Computed values

[r2SCAN+rVV10] rutile TiO2 with 1 C for Ti in 8 formula units, stress-free, space group Cm, the ideal rutile cell's axes a ≤ b (remark: not checked against measurements; undoped rutile TiO2 comes out much too soft; includes local shifts around the defects): mean polar off-centring of titanium along the a axis = 0.033 Å, site-averaged Ti polar displacement δb = 0.026 Å, mean polar displacement Δ_Ti along c = 0.000 Å
[LAK + Boltzmann transport with a constant relaxation time] cubic SrMg (space group Pm-3m, No. 221), r2SCAN structure (remark: the same calculation in r2SCAN missed its lab check on Hall coefficients for a constant mean free path): ordinary RH at 295 K (low-field limit, negative if electron-like) = 0.930 ×10⁻¹⁰ m³/C